DFT results

DFT (PBEsol) predicts that Sb solute substituting for Mo at the screw dislocation with Burgers vector 1/2⟨111⟩ in Mo in Im-3m (Burgers vector b = 1/2⟨111⟩, ξ = ⟨111⟩, linear defect density of 1 per 8.1 Å) (remark: the same calculation in r2SCAN missed its lab check in other metals) has an Eb to the dislocation, positive if attractive of 0.67 eV.
dielectric-dependent r2SCAN hybrid on r2SCAN geometries predicts that H on N's site at the threading edge (a-type) dislocation in GaN in P63mc (Burgers vector 1/3⟨11-20⟩, line along [0001], glide plane (1-100), core structure: 5/7 ring, one defect per 10.4 Å of line) (remark: the same calculation in r2SCAN missed its lab check in Si) has a dislocation binding energy (positive = attractive), EF at 51% of the gap above the VBM, charge 0 at the core and +2 in the bulk of 4.54 eV.
HSE06 on r2SCAN geometries gives fluorine interstitial at the 90° Shockley partial in Si in Fd-3m (Burgers vector 1/6⟨112⟩, line along ⟨110⟩, glide plane (111), core structure: glide set, with the double-period reconstruction, one defect per 15.4 Å of line) (remark: the same calculation in r2SCAN missed its lab check) a binding energy to the dislocation in charge state +1 (positive = attractive) of 0.85 eV and a binding energy to the dislocation in charge state -1 (positive = attractive) of 1.06 eV.
RPBE on PBEsol geometries predicts that Zr solute substituting for W at the screw dislocation with Burgers vector 1/2⟨111⟩ in W in Im-3m (Burgers vector b = 1/2⟨111⟩, ξ = ⟨111⟩, linear defect density of 1 per 8.2 Å) (remark: the same calculation in r2SCAN missed its lab check) has an Eb to the dislocation, positive if attractive of 0.13 eV.
DFT (r2SCAN) gives Be substituting for In at the P core of a 30° Shockley partial in InP in F-43m (Burgers vector 1/6⟨112⟩, line along ⟨110⟩, glide plane (111), core structure: glide set, with its core atoms paired along the line, one defect per 16.7 Å of line) (remark: this method missed its lab check in Si; includes the potential of a charged line, which depends on the cell) a defect–dislocation binding energy at EF = EV + 0.49 eV, positive for attraction of 0.28 eV and a defect–dislocation binding energy at EF = EV + 0.99 eV, positive for attraction of 0.28 eV.
DFT (r2SCAN) predicts that Ga dopant on the Ge lattice site at the Shockley partial with 30° between its line and Burgers vector in Ge in Fd-3m (Burgers vector 1/6⟨112⟩, line along ⟨110⟩, glide plane (111), core structure: glide set, with its core atoms paired along the line, one defect per 16.1 Å of line) (remark: this method missed its lab check in Si) has a binding energy to the dislocation in charge state -1 (positive = attractive) of 0.16 eV.
RPBE gives substitutional Co on the Ni site at the 1/2⟨110⟩ edge dislocation in Ni in Fm-3m (b = 1/2⟨110⟩, ξ ∥ ⟨112⟩, (111) glide plane, defect repeated periodically every 8.7 Å along the line) (remark: the same calculation in r2SCAN missed its lab check) an Eb to the dislocation, positive if attractive of 0.03 eV.
r2SCAN on RPBE geometries predicts that N_i at the pure edge dislocation, b = (1/2)⟨111⟩, in Fe in Im-3m (b = 1/2⟨111⟩, ξ ∥ ⟨112⟩, (110) glide plane, defect repeated periodically every 7.0 Å along the line) (remark: this method missed its lab check; relaxed with another moment than this method's; functionals differ widely in iron; may be wrong, to judge by measurements) has an Eb to the dislocation, positive if attractive of 0.46 eV.